Simulation summary

We ran DFT-r2SCAN on Sn at a Σ = 5 (001) twist boundary in bcc Mo (one segregated atom for every 0.99 nm² of boundary) (remark: not checked against measurements) and found that its FS segregation energy with the solute staying at the site exposed by cleavage, substitutional site in bulk Mo as zero (negative = bound) is -2.16 eV.